Computed values

We ran r2SCAN meta-GGA on ScRu5Ga6 (space group Immm) and found that its states at the Fermi level is 0.43 per eV per atom.
We ran r2SCAN meta-GGA on intermetallic La2RuPd (space group P4/mmm, No. 123) and found that its states at the Fermi level is 0.25 per eV per atom.